Calculated properties

Within PBE+D3, ordered In0.5GaAl0.5S3 [Cm] (remark: doubtful) is found to have an orientationally averaged effective hole mass (harmonic average) of 1.029 mₑ. Cu8O3S [P-42m] (+2% uniaxial strain along [110]) was studied in PBE, where its orientationally averaged effective hole mass (harmonic average) equals 0.338 mₑ. BaHg2Si2Se7 [Pc] (+1% biaxial strain in the (001) plane) was studied in PBEsol, where its orientationally averaged effective hole mass (harmonic average) equals 0.832 mₑ, its strain-induced change in total energy equals 0.422 meV per atom and its average in-plane stress (tensile positive) equals 0.302 GPa. Within r2SCAN, a two-dimensional structure of ordered InSe0.5S0.5 (+1% biaxial strain in its plane) is found to have an orientationally averaged effective hole mass (harmonic average) of 3.522 mₑ. Within LDA, AgGaSiO4 [I212121] (at 3 GPa) is found to have an orientationally averaged effective hole mass (harmonic average) of 1.554 mₑ. PdSeO4 (palladium selenate) [C2/c] (+1.2% shear strain between [100] and [010]) was studied in PBEsol, where its orientationally averaged effective hole mass (harmonic average) equals 2.389 mₑ, its strain-induced change in total energy equals 0.136 meV per atom and its shear stress τ equals 0.236 GPa. Al3P2As [I-4m2] was studied in WC, where its orientationally averaged effective hole mass (harmonic average) equals 0.305 mₑ, its G_Hill equals 43.53 GPa, its VRH Young's modulus equals 111.0 GPa, its elastic stiffness constant C11 equals 149.2 GPa and its elastic stiffness constant C12 equals 35.34 GPa. ordered Ga0.5Al0.5As0.25Sb0.75 [R3m] (-1.5% uniaxial strain along [0001]) was studied in r2SCAN, where its orientationally averaged effective hole mass (harmonic average) equals 0.140 mₑ.